At the HSE06+D3(BJ) level, a 2D slab of WSSe (Pmma) (1-layer slab) (remark: doubtful: it includes the strain energy of another functional's geometry) shows a formation energy from the elements of -0.66 eV/atom.
At the r²SCAN level, ZrTi₃V₈N₄ (I4mm) shows a formation energy from the elements of -0.99 eV/atom.
At the SevenNet-0 (machine-learned potential) level, Hf2AlN (R-3m) shows a formation energy from the elements of -1.13 eV/atom.
According to PBEsol+D3(BJ), LaBiO₂Se (P2₁/m) (remark: doubtful: it includes the strain energy of another functional's geometry) has a formation energy from the elements of -2.06 eV/atom.
At the GGA-PBEsol level, Hf₂Fe₂Cu (C2/c) shows a formation energy from the elements of -0.15 eV/atom.
At the PET-OMat-S (machine-learned potential) level, Ca₂PdPtIn₁₂ (I4/mmm) shows a formation energy from the elements of -0.29 eV/atom.
At the RPA@r²SCAN level, Ca₂SiGeO₆ (Fm3̄m) shows a formation energy from the elements of -2.79 eV/atom.
According to r²SCAN+D3(BJ), Sc₄AgCu₂Ga (R3̄m) has a formation energy from the elements of -0.39 eV/atom.
According to r²SCAN, YCuSi3 (P2/m) has a formation energy from the elements of -0.45 eV/atom.
According to MS-PBEl, CeAu₄Zn₂ (I4/mmm) (remark: doubtful: the cell isn't fully relaxed) has a formation energy from the elements of -0.54 eV/atom.
At the PET-OMat-S (machine-learned potential) level, Pb₂Sn₄ZnHgSe₈ (C2/m) shows a formation energy from the elements of -0.39 eV/atom.
According to GGA-PBEsol, Sc₃PdGa₂ (P4/mmm) has a formation energy from the elements of -0.74 eV/atom.
According to GGA-PBEsol, AgZn₂AlSe₄ (I4̄2m) has a formation energy from the elements of -0.61 eV/atom.
At the LDA level, Hf₃TiIn₂Al₂ (I4mm) (remark: doubtful: it includes the strain energy of another functional's geometry) shows a formation energy from the elements of -0.31 eV/atom.
According to r²SCAN+rVV10, Mg₂SnSiN₄ (I4̄2m) has a formation energy from the elements of -0.92 eV/atom.
At the HSE level, NiBiTe (P3m1) (remark: doubtful: it includes the strain energy of another functional's geometry) shows a formation energy from the elements of -0.22 eV/atom.
According to rev-vdW-DF2, RuRh₂Ga₃ (P3̄m1) (remark: doubtful: it includes the strain energy of another functional's geometry) has a formation energy from the elements of -0.52 eV/atom.
According to SevenNet-l3i5 (machine-learned potential), SrBaCdPbTe₄ (P1̄) has a formation energy from the elements of -1.03 eV/atom.
At the GGA-PBEsol level, BaSrCu3O5 (Amm2) shows a formation energy from the elements of -1.49 eV/atom.
At the HSE level, ZrAgAl (P6₃/mmc) (remark: doubtful: it includes the strain energy of another functional's geometry) shows a formation energy from the elements of -0.28 eV/atom.
At the HSE level, VWAs8 (C2) (remark: doubtful: it includes the strain energy of another functional's geometry) shows a formation energy from the elements of -0.08 eV/atom.
At the vdW-DF-cx level, VRuIrGa (F4̄3m) (remark: doubtful: it includes the strain energy of another functional's geometry) shows a formation energy from the elements of -0.41 eV/atom.
According to PBEsol+D3(BJ), K₂PbSeTe (P2₁/m) (remark: doubtful: it includes the strain energy of another functional's geometry) has a formation energy from the elements of -0.74 eV/atom.
According to r²SCAN, TaNb₃S₁₀ (P1) has a formation energy from the elements of -0.89 eV/atom.
At the LDA level, CaAg₂ZnF₈ (C2/m) (remark: doubtful: it includes the strain energy of another functional's geometry) shows a formation energy from the elements of -2.31 eV/atom.
At the LDA level, La₄RuIr (Cmmm) (remark: doubtful: it includes the strain energy of another functional's geometry) shows a formation energy from the elements of -0.32 eV/atom.
At the SOGGA11 level, Be3SeS2 (C2/m) (remark: doubtful: it includes the strain energy of another functional's geometry) shows a formation energy from the elements of -0.98 eV/atom.
At the GGA-PBEsol level, Ba₂AgB₂S₆ (C2/m) shows a formation energy from the elements of -1.04 eV/atom.
According to LDA, MoVSe₄ (Pm) (remark: doubtful: it includes the strain energy of another functional's geometry) has a formation energy from the elements of -0.71 eV/atom.
According to LDA, Hf₂Zr₄PtAu₃Ni₂Al₆ (Cm) (remark: doubtful: it includes the strain energy of another functional's geometry) has a formation energy from the elements of -0.75 eV/atom.
According to GGA-PBEsol, Al6N2P3As (Cm) has a formation energy from the elements of -0.65 eV/atom.
At the WC level, LaCuO₃ (Pbcm) (remark: doubtful: it includes the strain energy of another functional's geometry) shows a formation energy from the elements of -2.10 eV/atom.